Task: estimate the r2SCAN molecular dynamics result for the recoil ejection of O from the surface of rearranged form of fluorinated wurtzite ZnO(10-10), with F (kick 25° from the outward normal at a random open azimuth to the O atom, which has 3 O-Zn bonds to the surface and lies 1.73 Å below the highest atom, 1.34 nm² cell at 0 K, one trajectory after a recoil of 7.681 eV).
Answer: local magnetic moment in the atomic spheres of the O at 6.72 fs 0.00 Bohr magnetons, local magnetic moment in the atomic spheres of the O at 13.41 fs 0.00 Bohr magnetons, local magnetic moment in the atomic spheres of the O at 22.23 fs 0.55 Bohr magnetons, local magnetic moment in the atomic spheres of the O at 35.85 fs 1.32 Bohr magnetons, local magnetic moment in the atomic spheres of the O at 55.68 fs 1.50 Bohr magnetons and local magnetic moment in the atomic spheres of the O at 81.44 fs 1.56 Bohr magnetons

Task: estimate the r2SCAN molecular dynamics result for the recoil ejection of O from the surface of O-modified TiN(100) (16.8 O nm⁻² added to the bare surface) (kick along the outward normal to the O atom, which has 2 O-Ti bonds to the surface and lies 3.24 Å below the highest atom, 0.71 nm² cell at 0 K, one trajectory after a recoil of 10.56 eV).
Answer: local magnetic moment in the atomic spheres of the O at 4.87 fs 0.00 Bohr magnetons, local magnetic moment in the atomic spheres of the O at 10.35 fs 0.00 Bohr magnetons, local magnetic moment in the atomic spheres of the O at 15.91 fs 0.60 Bohr magnetons, local magnetic moment in the atomic spheres of the O at 24.33 fs 0.87 Bohr magnetons, local magnetic moment in the atomic spheres of the O at 34.95 fs 1.03 Bohr magnetons and local magnetic moment in the atomic spheres of the O at 47.65 fs 1.15 Bohr magnetons

Q: What does r2SCAN molecular dynamics give for the recoil ejection of O from the surface of clean Cu<sub>2</sub>O(111) surface (kick along the outward normal to the O atom, which has 4 O-Cu bonds to the surface and lies 1.14 Å below the highest atom, 1.24 nm² cell at 0 K, one trajectory after a recoil of 7.456 eV)?
A: The local magnetic moment in the atomic spheres of the O at 5.78 fs is 0.00 Bohr magnetons, the local magnetic moment in the atomic spheres of the O at 11.86 fs is 0.00 Bohr magnetons, the local magnetic moment in the atomic spheres of the O at 17.33 fs is 0.00 Bohr magnetons, the local magnetic moment in the atomic spheres of the O at 25.28 fs is 0.26 Bohr magnetons, the local magnetic moment in the atomic spheres of the O at 36.19 fs is 1.17 Bohr magnetons and the local magnetic moment in the atomic spheres of the O at 48.06 fs is 1.31 Bohr magnetons.